DFT results

hybrid DFT (HSE06) run on TiMo3Te8 in No. 25, I(Te) (site 3 of 4), 1 in 16 finished: electronic DOS in a window of about ±0.4 eV centered on the Fermi energy = 0.202 states/eV per atom